First-principles data

[B3LYP-D4/C-PCM] the first transition state in the aqueous oxidation of the Si-Sb bond of SiH2(OH)-SbH2 (a cluster model of antimony-doped silicon) by peracetic acid, 3 further explicit waters, etchant at 1 mol/L, multistep oxidation; at this point: Si-O forms and H transfer: distance between the central Si and the leaving Sb = 2.616 Å, imaginary frequency magnitude = 427 cm-1, d(Si–O) of the forming bond = 2.136 Å, angle between the forming bond and the leaving-group bond = 82 °